Calculated properties

1. Y<sub>2</sub>Al<sub>3</sub>Sn<sub>4</sub> (space group #64): r²SCAN ε′(633 nm) -6.2, imaginary part of the dielectric function at 633 nm 34